compound & space group & method & theoretical band-gap energy [eV] \\
\hline
AuAlS2 & P2/c & HSE06 & 1.32 \\